Q: What does r2SCAN+U give for Ba2Co(PO4)2 (P21/c) (remark: has imaginary modes; without LO-TO splitting)?
A: The highest optical phonon frequency at Γ is 1164 1/cm.